DFT results

## Sn₄GeC₃ in Cm, No. 8
r2SCAN results
remark: doubtful: the cell and its end members may not have kept one structure
enthalpy of mixing ΔH_mix from the C2/m end members SnGe and SnC: 161.7 meV per atom